Calculated properties

[PET-MAD-S 1.6 (machine-learned potential)] TiVGe2Si2 (C2), shear strain of +3.6% between the [010] and [100] directions: elastic strain energy = 6.166 meV atom⁻¹, tangential stress = 3.859 GPa